DFT results

r²SCAN run on tetragonal MoPd6Zn in P4/mmm, neutral B at an interstitial site, periodic cell with 32 atoms finished: largest shift of a host atom = 0.166 Å
r²SCAN run on Y2LuAlO6 in R-3, neutral H interstitial, 30-atom cell finished: largest shift of a host atom = 0.684 Å
HSE run on monoclinic RbKTl2Cl4 in P2/m, neutral Cl self-interstitial, periodic cell with 32 atoms finished: largest shift of a host atom = 0.634 Å
r²SCAN+D3(BJ) run on trigonal Bi2Sb4SeTe8 in P3m1, neutral Cu at an interstitial site, periodic cell with 45 atoms finished: largest shift of a host atom = 0.194 Å
r²SCAN run on Zr3NO in R-3, neutral Zr interstitial, 30-atom cell finished: largest shift of a host atom = 1.672 Å
r²SCAN run on monoclinic AgCuSnTe3 in P21/m, neutral Cu-on-Te antisite defect (next to 3 Ag, 2 Sn and 1 Te), periodic cell with 24 atoms (remark: doubtful: the cells may differ in a second way, such as a distortion that only some of them made, so their differences needn't come from the stated change) finished: largest shift of a host atom = 0.603 Å
r²SCAN run on trigonal CsLiHgF6 in P312, neutral H at an interstitial site, periodic cell with 27 atoms finished: largest shift of a host atom = 2.512 Å
r²SCAN run on monoclinic ScCu5Ga7 in C2, neutral C at an interstitial site, periodic cell with 26 atoms finished: largest shift of a host atom = 0.503 Å
r²SCAN run on tetragonal MnPd14Ga in P4/mmm, neutral N at an interstitial site, periodic cell with 32 atoms finished: largest shift of a host atom = 0.108 Å
r²SCAN run on trigonal SrRh2P2 in P3221, neutral Rh self-interstitial, periodic cell with 30 atoms finished: largest shift of a host atom = 0.523 Å
r²SCAN run on monoclinic NiAuTe4 in P2/m, neutral H at an interstitial site, periodic cell with 24 atoms finished: largest shift of a host atom = 0.542 Å
r²SCAN run on trigonal In2PSb in P3m1, neutral Sb self-interstitial, periodic cell with 36 atoms finished: largest shift of a host atom = 2.359 Å
r²SCAN run on monoclinic ScCuSnS3 in P21/m, neutral Cu self-interstitial, periodic cell with 36 atoms finished: largest shift of a host atom = 0.850 Å
GGA-PBEsol run on rhombohedral TaIrCoAl in R3m, neutral H at an interstitial site, periodic cell with 32 atoms finished: largest shift of a host atom = 0.270 Å
r²SCAN run on RbNaHgF6 in P312, neutral F interstitial, 27-atom cell finished: largest shift of a host atom = 0.793 Å
r²SCAN run on Ga2Sn2Bi in I4/mmm, neutral Ga interstitial, 25-atom cell finished: largest shift of a host atom = 0.531 Å
r²SCAN run on monoclinic Sn7Ge9 in Cm, neutral Ge vacancy (site 3 of 9), periodic cell with 48 atoms finished: largest shift of a host atom = 2.116 Å
r²SCAN run on monoclinic Sr3Pd8Au in C2/m, neutral Au self-interstitial, periodic cell with 36 atoms finished: largest shift of a host atom = 3.512 Å
r²SCAN run on tetragonal AuAg3 in I4/mmm, neutral N at an interstitial site, periodic cell with 32 atoms finished: largest shift of a host atom = 0.189 Å
r²SCAN run on Mg2CdO3 in Cc, neutral H interstitial, 36-atom cell finished: largest shift of a host atom = 0.410 Å
r²SCAN run on monoclinic Hf5Te8 in C2/m, neutral B at an interstitial site, periodic cell with 26 atoms finished: largest shift of a host atom = 0.328 Å
r²SCAN run on monoclinic Ca5Al4 in C2/m, neutral Al vacancy (next to 2 Al), periodic cell with 36 atoms finished: largest shift of a host atom = 1.009 Å
r²SCAN run on Ag5Cu6Al in Cm, neutral H interstitial, 36-atom cell finished: largest shift of a host atom = 0.113 Å
r²SCAN run on monoclinic Hf4AlGe7 in C2, neutral Hf-on-Al antisite defect, periodic cell with 48 atoms finished: largest shift of a host atom = 0.092 Å